[MACE-MPA-0 (machine-learned potential)] Al6 Ga1 N1 P6 (space group Cm): θD^el = 508.8 K
[PBEsol] Ge1 O6 Pb1 Te1 (space group P312): θD^el = 381.2 K
[PBEsol] Au1 Ni1 Sn8 (space group C222): θD^el = 203.1 K
[PBEsol] Bi1 Pd2 Te1 (space group P6̄m2): θD^el = 190.6 K
[r²SCAN] Be1 P1 Pb1 Sb1 (space group Cc): θD^el = 269.4 K
[PBEsol] Ag1 Ti1 (space group P4/mmm): θD^el = 297.3 K
[PBEsol] FeIr2Al3 (space group P4/mmm): θD^el = 492.5 K
[r²SCAN] Lu1 Mg2 O6 Sb1 (space group R3), lattice parameters set to Mg₂ScSbO₆ values: θD^el = 561.3 K
[PBEsol] Ba3 Pb2 Si2 Zn2 (space group Cm): θD^el = 226.5 K
[MACE-MPA-0 (machine-learned potential)] Na2AlVO4 (space group P2/m) (remark: not the ground state): θD^el = 669.0 K
[PBEsol] Al1 Ni5 Re1 (space group P4/mmm): θD^el = 370.7 K
[PET-MAD-S 1.6 (machine-learned potential)] As1 B4 P1 Sb2 (space group Pmm2): θD^el = 588.1 K
[r²SCAN] Cr1 Fe1 V2 (space group Fm3̄m), lattice parameters set to V₂MoFe values (remark: doubtful): θD^el = 517.3 K
[PBEsol] Hg1 Li2 S2 Se2 Si1 (space group Fmm2): θD^el = 227.4 K
[HSE06] Ba2IrO4 (space group I4/mmm), on the lattice of Sr2IrO4: θD^el = 301.6 K
[HSE06] F6 Ga1 In1 Ni1 (space group P312): θD^el = 247.4 K